Ti3NbZn2 (P4/mmm)
functional: r2SCAN
ε′(633 nm): 3.3
imaginary part of the dielectric constant at a wavelength of 633 nm: 23

K2Mg2Nb4O13 (No. 12)
functional: r2SCAN
electron effective mass along the b axis: 0.87 m_0

LaCoRh2B (P4/mmm)
functional: r2SCAN
magnetic moment at the La site: -0.07 Bohr magnetons
magnetic moment at the Co site: 1.19 Bohr magnetons
magnetic moment at the B site: -0.06 Bohr magnetons

Si3As4 (P-43m)
functional: r2SCAN
electron band mass: 0.38 m_0